DFT results

At the r2SCAN meta-GGA level, Ta2WMoSe8 (space group Imm2) (remark: doubtful: it includes the strain energy of another functional's geometry) shows an E_f of -0.79 eV atom⁻¹.
At the DFT (PBE) level, AgCu₂Sn (space group No. 216) shows an E_f of 0.13 eV atom⁻¹.
According to PBE+U, Ba2SmV2O7 (space group I4/mmm) has an E_f of -3.00 eV atom⁻¹.
When NZr (Fm-3m) is measured, the formation enthalpy is -87 kcal/mol (298 K). According to BLYP, rock salt NZr (space group No. 225) has an E_f of -1.70 eV atom⁻¹.